GaN (hexagonal, P63mc) with 2.78% Sn occupancy on the N site (1.2×10²¹ cm⁻³) (neutral dopants arranged periodically, fixed undoped r2SCAN cell, without spin-orbit interaction) was studied in LAK on r2SCAN geometries (remark: not checked against measurements), where its Sn-projected weight of the conduction-band edge equals 1.0 % and its conduction band edge spin splitting (minority minus majority) equals 0.018 eV.